At the r2SCAN+rVV10 level, CuSeO4·5H2O (01-1) (#2) (outermost layer H (out of SeH), subsurface OH (out of O2H), O (out of OH), H, H (out of OH), O (out of O2H), OH, Se (out of SeH) and H) shows an E_surf of 0.28 J/m2. According to r²SCAN, Y3Pd (001) (#62) (outermost layer Pd, subsurface Y) has an E_surf of 1.15 J/m2. At the r²SCAN level, CaSnTeO6 (0001) (#163) (outermost layer a half-occupied layer of Ca, subsurface 3 O) shows an E_surf of 0.89 J/m2. At the r²SCAN level, the (001) surface of Y2Fe2B2C (C2/m) (ending in Y over B) shows an E_surf of 1.42 J/m2. According to r²SCAN, Y2BiO5 (21-1) (#14) (outermost layer a half-occupied layer of Y, subsurface 2 O (out of YO2), Bi (out of YBi), 2 O (out of YO2), O, Bi, Y (out of YO2), 2 O, Y (out of YBi), Y (out of YO2), 2 O, O, a half-occupied layer of Y and O) has an E_surf of 1.09 J/m2. According to r2SCAN+rVV10, the (0001) surface of CaMg2Bi2 (P-3m1) (ending in Mg over Bi) has an E_surf of 0.65 J/m2. According to r²SCAN, the (010) surface of GdNbO4 (C2/c) (ending in 2 O over Gd) has an E_surf of 0.79 J/m2. At the r²SCAN level, KNaMoO2F4 (001) (#129) (outermost layer O, subsurface Na) shows an E_surf of 0.23 J/m2. At the r²SCAN level, Sr2CuMnO3S (001) (#129) (outermost layer O, subsurface Sr) shows an E_surf of 0.80 J/m2. According to r²SCAN, tetragonal Mo5Si3 (100) (outermost layer Mo, subsurface Si) has an E_surf of 2.55 J/m2. According to r²SCAN, WRu6Al5 (021) (#65) (outermost layer a half-occupied layer of Al, subsurface Ru, Al, Ru, Al, Ru and W) has an E_surf of 3.01 J/m2. According to r²SCAN, MgAu2F8 (011) (#14) (outermost layer F, subsurface F, Au, F and F) has an E_surf of 0.30 J/m2. According to r²SCAN, Cu2Sb-type MnAlGe (001) (outermost layer Al, subsurface Ge) has an E_surf of 1.27 J/m2. At the r2SCAN+U level, Ca2CoIrO6 (010) (#14) (outermost layer O, subsurface O, pattern: 1 of 2 that end so) shows an E_surf of 1.20 J/m2. At the r²SCAN level, Pd2Al (100) (#62) (outermost layer Pd, subsurface Pd) shows an E_surf of 1.79 J/m2. At the r²SCAN level, the (001) surface of Fe5Ga2B2 (Cmce) (ending in 2 Fe over B) shows an E_surf of 2.20 J/m2. At the r²SCAN level, TlTaS3 (101) (#62) (outermost layer Tl (out of TlS2), subsurface S, Tl, 2 S (out of TlS2) and Ta) shows an E_surf of 0.23 J/m2. At the r²SCAN level, Y2CrO6 (001) (#15) (outermost layer YO, subsurface O) shows an E_surf of 0.70 J/m2. At the r²SCAN level, HfAu4Zn (20-1) (#12) (outermost layer a half-occupied layer of Au2Zn, subsurface Au) shows an E_surf of 1.43 J/m2. According to r²SCAN, EuPt4In (100) (#216) (outermost layer a half-occupied layer of In, subsurface 2 Pt) has an E_surf of 1.43 J/m2. At the r²SCAN level, the (10-11) surface of CaCd2P2 (P-3m1) (ending in Cd over P) shows an E_surf of 0.54 J/m2. According to r²SCAN, EuBi2O4I (102) (#123) (outermost layer O, subsurface O and EuBi2I) has an E_surf of 0.53 J/m2. According to r²SCAN, SrPt2Al2 (001) (#139) (outermost layer a half-occupied layer of Sr, subsurface Pt) has an E_surf of 1.13 J/m2. According to r²SCAN, the (10-11) surface of LaAgO2 (P63/mmc) (ending in half a plane of La over O) has an E_surf of 0.80 J/m2. According to r²SCAN, SrCo2Sn8 (001) (#66) (outermost layer a half-occupied layer of Sr2Sn2, subsurface Sn) has an E_surf of 0.64 J/m2. According to r²SCAN, wolframite-type GaTaO4 (111) (outermost layer O, subsurface O and O) has an E_surf of 1.04 J/m2. According to r2SCAN+rVV10, CsCuBr3 (011) (#20) (outermost layer Br, subsurface Cu (out of CuBr), a half-occupied layer of Br, Br (out of CuBr) and Br) has an E_surf of 0.29 J/m2. According to r²SCAN, the (0001) surface of BaCaAu2In2 (P-3m1) (ending in half a plane of Ba over AuIn) has an E_surf of 0.68 J/m2. At the r²SCAN level, CaAgSb (210) (#62) (outermost layer Sb, subsurface Ca) shows an E_surf of 0.59 J/m2. At the r²SCAN level, BaTe2O6 (110) (#63) (outermost layer O (out of BaO), subsurface Te, 2 O, Ba (out of BaO) and 2 O) shows an E_surf of 0.60 J/m2. According to r²SCAN, T-YTaO4 (001) (#88) (outermost layer 2 O, subsurface YTa) has an E_surf of 1.05 J/m2. According to r²SCAN, A15 Nb3Si (211) (outermost layer Nb, subsurface NbSi) has an E_surf of 2.11 J/m2.